DFT results

- ScInO3 (P63cm): AMSET without the carriers' screening of phonons (r2SCAN's bands fitted to HSE06's, with spin-orbit coupling) mobility of electrons at 900 K by AMSET 8 cm²/(V s), peak power factor with electrons at 900 K by AMSET 2.3 μW/(cm K²), Seebeck coefficient with 10¹⁹ electrons per cm³ at 900 K by AMSET -311 μV/K, peak figure of merit with electrons at 900 K for an assumed lattice 0.18, mobility of electrons at 900 K by AMSET along the second-best axis 9 cm²/(V s), rate at which polar phonons scatter electrons in the pure crystal at 900 K 435.7 per ps
- trigonal La2GeCl2 (P-3m1, trigonal), temperature: 900, bands: hse06, carriers: electrons, doping: 19: AMSET without the carriers' screening of phonons (r2SCAN's bands fitted to HSE06's, with spin-orbit coupling) mobility of electrons at 900 K by AMSET 15 cm²/(V s), mobility of electrons at 900 K by AMSET along the second-best axis 18 cm²/(V s), share of polar phonons in the pure crystal's scattering of electrons at 900 K 97 %, rate at which polar phonons scatter electrons in the pure crystal at 900 K 273.9 per ps, mobility with 10¹⁹ electrons per cm³ at 900 K by AMSET 14 cm²/(V s), conductivity with 10¹⁹ electrons per cm³ at 900 K by AMSET 24 S/cm
- scheelite-type WSrO4, temperature: 900, carriers: electrons, doping: 19: AMSET, without screening, in r2SCAN+U with spin-orbit coupling mobility of electrons at 900 K by AMSET 0.0 cm²/(V s), Seebeck coefficient with 10¹⁹ electrons per cm³ at 900 K by AMSET -610 μV/K, peak power factor with electrons at 900 K by AMSET 1.1 μW/(cm K²)
- orthorhombic Lu2BaO4 (Pnma, orthorhombic): AMSET without the carriers' screening of phonons (r2SCAN's bands fitted to HSE06's, with spin-orbit coupling) mobility of electrons at 900 K by AMSET 5 cm²/(V s), peak power factor with electrons at 900 K by AMSET 2.8 μW/(cm K²), Seebeck coefficient with 10¹⁹ electrons per cm³ at 900 K by AMSET -366 μV/K, peak figure of merit with electrons at 900 K for an assumed lattice 0.20, mobility of electrons at 900 K by AMSET along the second-best axis 3 cm²/(V s), rate at which polar phonons scatter electrons in the pure crystal at 900 K 599.1 per ps
- HgBeS2 (I-42d): AMSET without the carriers' screening of phonons (r2SCAN's bands fitted to HSE06's, with spin-orbit coupling) mobility of electrons at 900 K by AMSET 19 cm²/(V s), peak power factor with electrons at 900 K by AMSET 3.0 μW/(cm K²), Seebeck coefficient with 10¹⁹ electrons per cm³ at 900 K by AMSET -272 μV/K, peak figure of merit with electrons at 900 K for an assumed lattice 0.22, mobility of electrons at 900 K by AMSET along the second-best axis 20 cm²/(V s), rate at which polar phonons scatter electrons in the pure crystal at 900 K 292.9 per ps
- Cu2CdCl4 (I-42m), temperature: 900, bands: hse06, carriers: electrons, doping: 19: AMSET without the carriers' screening of phonons (r2SCAN's bands fitted to HSE06's, with spin-orbit coupling) mobility of electrons at 900 K by AMSET 8 cm²/(V s), mobility of electrons at 900 K by AMSET along the second-best axis 7 cm²/(V s), share of polar phonons in the pure crystal's scattering of electrons at 900 K 91 %, rate at which polar phonons scatter electrons in the pure crystal at 900 K 472.6 per ps, mobility with 10¹⁹ electrons per cm³ at 900 K by AMSET 7 cm²/(V s), conductivity with 10¹⁹ electrons per cm³ at 900 K by AMSET 12 S/cm
- tetragonal BeMgSe2 (I-42d, tetragonal): AMSET without the carriers' screening of phonons (r2SCAN's bands fitted to HSE06's, with spin-orbit coupling) mobility of electrons at 900 K by AMSET 22 cm²/(V s), peak power factor with electrons at 900 K by AMSET 10.2 μW/(cm K²), Seebeck coefficient with 10¹⁹ electrons per cm³ at 900 K by AMSET -325 μV/K, peak figure of merit with electrons at 900 K for an assumed lattice 0.40, mobility of electrons at 900 K by AMSET along the second-best axis 23 cm²/(V s), rate at which polar phonons scatter electrons in the pure crystal at 900 K 194.1 per ps
- CsAgCl4 (C2/c): AMSET without the carriers' screening of phonons (r2SCAN's bands fitted to HSE06's, with spin-orbit coupling) mobility of electrons at 900 K by AMSET 0.0 cm²/(V s), peak power factor with electrons at 900 K by AMSET 0.7 μW/(cm K²), Seebeck coefficient with 10¹⁹ electrons per cm³ at 900 K by AMSET -568 μV/K, peak figure of merit with electrons at 900 K for an assumed lattice 0.06, mobility of electrons at 900 K by AMSET along the second-best axis 0.0 cm²/(V s), rate at which polar phonons scatter electrons in the pure crystal at 900 K 1321.0 per ps
- cubic La2SrO4 (Fd-3m, cubic): AMSET without the carriers' screening of phonons (r2SCAN's bands fitted to HSE06's, with spin-orbit coupling) mobility of electrons at 900 K by AMSET 4 cm²/(V s), peak power factor with electrons at 900 K by AMSET 4.3 μW/(cm K²), Seebeck coefficient with 10¹⁹ electrons per cm³ at 900 K by AMSET -388 μV/K, peak figure of merit with electrons at 900 K for an assumed lattice 0.27, mobility of electrons at 900 K by AMSET along the second-best axis 4 cm²/(V s), rate at which polar phonons scatter electrons in the pure crystal at 900 K 653.4 per ps
- rhombohedral YKTe2 (R-3m, rhombohedral): AMSET without the carriers' screening of phonons (r2SCAN's bands fitted to HSE06's, with spin-orbit coupling) mobility of electrons at 900 K by AMSET 7 cm²/(V s), peak power factor with electrons at 900 K by AMSET 13.5 μW/(cm K²), Seebeck coefficient with 10¹⁹ electrons per cm³ at 900 K by AMSET -480 μV/K, peak figure of merit with electrons at 900 K for an assumed lattice 0.74, mobility of electrons at 900 K by AMSET along the second-best axis 9 cm²/(V s), rate at which polar phonons scatter electrons in the pure crystal at 900 K 419.9 per ps
- monoclinic Pb3As2O8 (C2/c, monoclinic): AMSET without the carriers' screening of phonons (r2SCAN's bands fitted to HSE06's, with spin-orbit coupling) mobility of electrons at 900 K by AMSET 2 cm²/(V s), peak power factor with electrons at 900 K by AMSET 1.5 μW/(cm K²), Seebeck coefficient with 10¹⁹ electrons per cm³ at 900 K by AMSET -411 μV/K, peak figure of merit with electrons at 900 K for an assumed lattice 0.12, mobility of electrons at 900 K by AMSET along the second-best axis 2 cm²/(V s), rate at which polar phonons scatter electrons in the pure crystal at 900 K 976.1 per ps
- monoclinic CdMg2Se3 (Cc, monoclinic): AMSET without the carriers' screening of phonons (r2SCAN's bands fitted to HSE06's, with spin-orbit coupling) mobility of electrons at 900 K by AMSET 39 cm²/(V s), peak power factor with electrons at 900 K by AMSET 3.8 μW/(cm K²), Seebeck coefficient with 10¹⁹ electrons per cm³ at 900 K by AMSET -237 μV/K, peak figure of merit with electrons at 900 K for an assumed lattice 0.27, mobility of electrons at 900 K by AMSET along the second-best axis 38 cm²/(V s), rate at which polar phonons scatter electrons in the pure crystal at 900 K 199.8 per ps
- CdBe4Te5 (I-4), temperature: 900, bands: hse06, carriers: electrons, doping: 19: AMSET without the carriers' screening of phonons (r2SCAN's bands fitted to HSE06's, with spin-orbit coupling) mobility of electrons at 900 K by AMSET 28 cm²/(V s), mobility of electrons at 900 K by AMSET along the second-best axis 26 cm²/(V s), share of polar phonons in the pure crystal's scattering of electrons at 900 K 88 %, rate at which polar phonons scatter electrons in the pure crystal at 900 K 106.1 per ps, mobility with 10¹⁹ electrons per cm³ at 900 K by AMSET 22 cm²/(V s), conductivity with 10¹⁹ electrons per cm³ at 900 K by AMSET 36 S/cm
- orthorhombic ordered Hg0.25Zn0.75S (Pmn21, orthorhombic): AMSET without the carriers' screening of phonons (r2SCAN's bands fitted to HSE06's, with spin-orbit coupling) mobility of electrons at 900 K by AMSET 39 cm²/(V s), peak power factor with electrons at 900 K by AMSET 3.6 μW/(cm K²), Seebeck coefficient with 10¹⁹ electrons per cm³ at 900 K by AMSET -234 μV/K, peak figure of merit with electrons at 900 K for an assumed lattice 0.27, mobility of electrons at 900 K by AMSET along the second-best axis 39 cm²/(V s), rate at which polar phonons scatter electrons in the pure crystal at 900 K 192.5 per ps
- calcite-type InBO3: AMSET without the carriers' screening of phonons (r2SCAN's bands fitted to HSE06's, with spin-orbit coupling) mobility of electrons at 900 K by AMSET 6 cm²/(V s), peak power factor with electrons at 900 K by AMSET 2.3 μW/(cm K²), Seebeck coefficient with 10¹⁹ electrons per cm³ at 900 K by AMSET -328 μV/K, peak figure of merit with electrons at 900 K for an assumed lattice 0.17, mobility of electrons at 900 K by AMSET along the second-best axis 7 cm²/(V s), rate at which polar phonons scatter electrons in the pure crystal at 900 K 554.4 per ps
- La2ZnO4 (P42/ncm), temperature: 900, bands: hse06, carriers: electrons, doping: 19: AMSET without the carriers' screening of phonons (r2SCAN's bands fitted to HSE06's, with spin-orbit coupling) mobility of electrons at 900 K by AMSET 3 cm²/(V s), mobility of electrons at 900 K by AMSET along the second-best axis 4 cm²/(V s), share of polar phonons in the pure crystal's scattering of electrons at 900 K 99 %, rate at which polar phonons scatter electrons in the pure crystal at 900 K 657.8 per ps, mobility with 10¹⁹ electrons per cm³ at 900 K by AMSET 3 cm²/(V s), conductivity with 10¹⁹ electrons per cm³ at 900 K by AMSET 5 S/cm